{"compound": "single-layer Ga2Se3 with an α-In2Se3-type structure", "system": "at -1% biaxial strain, in a form with sixfold metals and the middle anion moved towards a lower metal, on the polar form's lattice", "method": "DFT (r2SCAN)", "remark": "not checked against measurements", "total energy minus that of the polar structure [meV per 5-atom cell]": 0.87}
{"compound": "ML α-In2Se3", "system": "in a form with sixfold metals and the middle anion moved along a lattice vector, on its own relaxed lattice", "method": "DFT-PBEsol", "remark": "not checked against measurements", "total energy minus that of the polar structure [meV per 5-atom cell]": -27.17}
{"compound": "single-layer In2S3 with an α-In2Se3-type structure", "system": "lowest form kept from a search in a 3×1 cell, on the polar form's lattice, space group P1", "method": "r2SCAN+rVV10", "remark": "not checked against measurements; only roughly relaxed, and may have returned to the polar or another known form", "total energy minus that of the polar structure [meV per 5-atom cell]": -38.00, "magnitude of the electrostatic potential step across it [V]": 0.120, "distance between the top and bottom atomic planes [angstrom]": 6.04}